compound; space group; method; shear modulus [GPa]; Young modulus [GPa]
CaAg2Te2; P-3m1; DFT (r2SCAN); 16; 42
Mg₄O₅V; #139; r2SCAN+U; 129; 310
CaIrSn₂; #63; DFT (r2SCAN); 43; 111
Hf5Ge3; P63/mcm; DFT-PBEsol; 81; 205
As₃BaRh₅; #63; DFT (r2SCAN); 58; 155
CuPd₆Ti; #123; DFT (r2SCAN); 62; 168
BeFe₂Si; #139; DFT (r2SCAN); 112; 267
iron(III) oxide bromide; #59; r2SCAN+U+rVV10; 27; 67
C₃H₉O₃NS; #19; r2SCAN+D4; 8; 21
AgF₂Na; #166; DFT (r2SCAN); 13; 36
GeSi7; P-43m; DFT (r2SCAN); 67; 163
CoSbAs; P21/c; DFT (r2SCAN); 91; 219